Calculated properties

Calculations on the (100) surface of Mn2CoNi (I-4m2) (7.0 Å film) with DFT (PBEsol) (remark: doubtful) yield a work function Φ of 4.55 eV. With HSE06 hybrid DFT, we obtain for the (110) surface plane of ScPdNiGa (#216) (8.7 Å thick film) a work function Φ of 3.89 eV.